DFT results

We ran HISS on a freestanding sheet of rhombohedral SrI2 [No. 166] (2L) and found that its average electron effective mass is 0.55 mₑ.
When tetragonal BZrN2Cl [No. 119] is calculated with GGA-PBEsol, the average electron effective mass is 1.16 mₑ.
When a sheet of In2SiS2Se [P-1] (2 layers) is calculated with r2SCAN+rVV10 (remark: doubtful), the average electron effective mass is 0.75 mₑ.
We ran r²SCAN on monoclinic Cs2KRbTe4Se2 [No. 8] and found that its average electron effective mass is 0.46 mₑ.
When a freestanding sheet of orthorhombic WSSe [No. 62] (2L) is calculated with HISS (remark: doubtful), the average electron effective mass is 0.28 mₑ.
We ran r2SCAN+D3(BJ)-ATM on monoclinic ZrSn4S10 [No. 12] (remark: doubtful) and found that its average electron effective mass is 1.36 mₑ.
When a sheet of Ga2TeS [C2/m] (1 layer) is calculated with DFT-LDA, the average electron effective mass is 0.19 mₑ.
We ran GGA-PBEsol on Na4LiRuO4 [C2] (remark: doubtful) and found that its average electron effective mass is 6.58 mₑ.
We ran PBEsol+U on rhombohedral SrMnF6 [No. 166] (remark: doubtful) and found that its average electron effective mass is 1.91 mₑ.
When a sheet of ScTeI [Pmmn] (3 layers) is calculated with HISS (remark: doubtful), the average electron effective mass is 0.45 mₑ.
We ran DFT-LDA on a freestanding sheet of monoclinic InSbS [No. 12] (4L) and found that its average electron effective mass is 0.17 mₑ.
When LaYCu2O4 [P-3m1] is calculated with GGA-PBEsol, the average electron effective mass is 0.85 mₑ.